[HSE06 hybrid DFT] rhombohedral BaCa₂In₂Zn₂ in R-3m (remark: doubtful: it includes the strain energy of another functional's geometry): formation energy from the elements = -0.37 eV per atom
[mBEEF] tetragonal CsSbSr in P4/nmm (remark: doubtful: it includes the strain energy of another functional's geometry): formation energy from the elements = -0.91 eV per atom
[r2SCAN meta-GGA] cubic AlLaO₃ in Pm-3m: formation energy from the elements = -3.68 eV per atom [experiment: La2Al2O6 (R-3c): formation enthalpy -3588 kJ/mol (298 K)]
[MACE-MPA-0 (machine-learned potential)] HfTiPd2Ni2Al2 in Pmn21, 2 + 2 superlattice (remark: doubtful: it relaxed to a cell whose proportions differ from the given one's by over 8%): formation energy from the elements = -0.68 eV per atom
[GGA-PBEsol] monoclinic GeIr₂P₂Si in Pm, periodic 2/2 multilayer: formation energy from the elements = -0.59 eV per atom
[HSE06 hybrid DFT] orthorhombic HfNb₄Ti in Amm2, periodic 1/1 multilayer: formation energy from the elements = 0.10 eV per atom
[MACE-MPA-0 (machine-learned potential)] tetragonal Co₃GaSc₄ in P4/mmm: formation energy from the elements = -0.42 eV per atom
[r2SCAN meta-GGA] rhombohedral Pb₂SSe in R-3m, periodic 1/1 multilayer: formation energy from the elements = -0.68 eV per atom
[PET-MAD-S 1.6 (machine-learned potential)] tetragonal CaCdGa₃ in I-4m2: formation energy from the elements = -0.38 eV per atom
[SOGGA] monoclinic CdPb₂Se₄Sn in P2/m: formation energy from the elements = -0.47 eV per atom
[DFT-LDA] hexagonal N₂TaY in P6₃/mmc (remark: doubtful: it includes the strain energy of another functional's geometry): formation energy from the elements = -1.86 eV per atom
[r2SCAN meta-GGA] tetragonal NNb₂Zr in P4/nmm: formation energy from the elements = -0.93 eV per atom
[HSE06 hybrid DFT] orthorhombic IrNi₃ in Imm2 (remark: doubtful: it includes the strain energy of another functional's geometry): formation energy from the elements = 0.00 eV per atom
[r2SCAN meta-GGA] HfTiN in P2/m: formation energy from the elements = -1.38 eV per atom
[DFT-LDA] Ga₂Mg₂S₅, sheet (remark: doubtful: it includes the strain energy of another functional's geometry): formation energy from the elements = -1.12 eV per atom
[r2SCAN+rVV10] orthorhombic GeS in Pnma: formation energy from the elements = -0.33 eV per atom [experiment: formation enthalpy -69 kJ/mol (orthorhombic)]
[HSE06 hybrid DFT] tetragonal CaPPd₂Si in I4mm (remark: doubtful: it includes the strain energy of another functional's geometry): formation energy from the elements = -0.95 eV per atom
[AM05] monoclinic AuCl₄Cs in C2/c (remark: doubtful: it includes the strain energy of another functional's geometry): formation energy from the elements = -1.00 eV per atom
[r2SCAN meta-GGA] LaLuV2O8 in P2/c, 2 + 2 superlattice: formation energy from the elements = -3.30 eV per atom
[GGA-PBEsol] tetragonal CaCoGeRuSi in P4mm, periodic 2/2 multilayer: formation energy from the elements = -0.58 eV per atom
[GGA-PBEsol] tetragonal Bi₂Ga₂Sn in I4/mmm: formation energy from the elements = 0.08 eV per atom
[rev-vdW-DF2] La2Rh2B2CN in P4mm, 1 + 1 superlattice: formation energy from the elements = -0.87 eV per atom
[GGA-PBEsol] YHf2C3 in P-3m1: formation energy from the elements = -0.69 eV per atom
[TPSS] CsAlAsH in P3m1: formation energy from the elements = -0.47 eV per atom